Calculated properties

| formula | system | functional | remark | result |
|---|---|---|---|---|
| missing O atom near the interface of amorphous Al2O3 with amorphous InGaZnO4 | d_int = 1.5 Å (in a-InGaZnO4, from interface #1) | TASK | one site in one model; a metastable level in HSE06; the glass itself may hold the carrier; the carrier is trapped on other atoms nearby; the same calculation in HSE06 missed its lab check | thermodynamic transition level ε(+1/0) relative to the valence band maximum of amorphous InGaZnO4 1.93 eV |
| vacant O site with 2 N occupying 2 adjacent O sites, near the amorphous SiO2/amorphous InGaZnO4 interface | d_int = 1.3 Å (in a-InGaZnO4, from interface #1) | HSE06 | one site in one model; one charge is only metastable; this method missed its lab check | thermodynamic transition level ε(0/-1) relative to the valence band maximum of amorphous InGaZnO4 3.84 eV |